First-principles data

Formula	Symmetry	Theory	Result
monoclinic PS2Y4	C2/m, monoclinic	r2SCAN meta-GGA	bare intraband plasma frequency ħω_p 2.37 eV; minimum unscreened ħω_p over polarizations 2.13 eV; lowest plasmon energy 15.62 eV; solar absorptance α_s (opaque) 56 %; T_lum (film thickness 10 nm) 51 %; spectral extent of optical hyperbolicity 0.00 eV
Ti2MoRu	P4/mmm	r2SCAN meta-GGA	bare intraband plasma frequency ħω_p 6.60 eV; minimum unscreened ħω_p over polarizations 6.12 eV; lowest plasmon energy 10.92 eV; solar absorptance α_s (opaque) 37 %; T_lum (film thickness 10 nm) 16 %; spectral extent of optical hyperbolicity 0.00 eV
orthorhombic Eu2O7Ta2	Cmcm, orthorhombic	r2SCAN meta-GGA	bare intraband plasma frequency ħω_p 0.92 eV; minimum unscreened ħω_p over polarizations 0.15 eV; lowest plasmon energy 13.89 eV; solar absorptance α_s (opaque) 85 %; T_lum (film thickness 10 nm) 85 %; spectral extent of optical hyperbolicity 0.11 eV
orthorhombic Ir2Ni2W3	Cmmm, orthorhombic	r2SCAN meta-GGA	bare intraband plasma frequency ħω_p 5.24 eV; minimum unscreened ħω_p over polarizations 3.10 eV; lowest plasmon energy 15.05 eV; −Re(ε)/Im(ε) at a wavelength of 633 nm 0.02; solar absorptance α_s (opaque) 35 %; T_lum (film thickness 10 nm) 13 %
tetragonal AlLa2Pt4Si3	P-4m2, tetragonal	r2SCAN meta-GGA	bare intraband plasma frequency ħω_p 4.31 eV; minimum unscreened ħω_p over polarizations 2.20 eV; lowest plasmon energy 15.62 eV; −Re(ε)/Im(ε) at a wavelength of 633 nm 0.25; solar absorptance α_s (opaque) 42 %; T_lum (film thickness 10 nm) 42 %
tetragonal Ga3PPt4Sr2	P-4m2, tetragonal	r2SCAN meta-GGA	bare intraband plasma frequency ħω_p 4.33 eV; minimum unscreened ħω_p over polarizations 2.61 eV; lowest plasmon energy 12.36 eV; −Re(ε)/Im(ε) at a wavelength of 633 nm 0.52; solar absorptance α_s (opaque) 38 %; T_lum (film thickness 10 nm) 31 %
Au2Bi	Fd-3m	r2SCAN meta-GGA	bare intraband plasma frequency ħω_p 4.45 eV; lowest plasmon energy 11.48 eV; solar absorptance α_s (opaque) 42 %; T_lum (film thickness 10 nm) 18 %; avg. Im ε_inter for λ from 800 to 2500 nm 29
tetragonal As2LaRh5Sr	P4/mmm, tetragonal	r2SCAN meta-GGA	bare intraband plasma frequency ħω_p 3.72 eV; minimum unscreened ħω_p over polarizations 3.32 eV; lowest plasmon energy 12.84 eV; −Re(ε)/Im(ε) at a wavelength of 633 nm 0.33; solar absorptance α_s (opaque) 41 %; T_lum (film thickness 10 nm) 29 %